First-principles data

At the LDA level, RuAuZn2 [P4/mmm] shows a DOS within ~0.2 eV of E$_{F}$ of 0.395 states/eV per atom and an average electron speed at the Fermi level of 5.157 10⁵ m/s. According to r²SCAN, Hf2 N6 Ti3 Zr1 [C2/m] (at p = 6 GPa) has an average volume per atom of 10.4 Å^3/atom.